DFT results

## orthorhombic TaWB2(001) surface (Amm2), slab: large
RPBE results
adsorption energy of atomic oxygen at the GGA-RPBE level: -0.548 eV

## cubic Sr3Ta4O12(211) surface (Im-3m)
DFT-r2SCAN results
surface formation energy: 1.43 J/m^2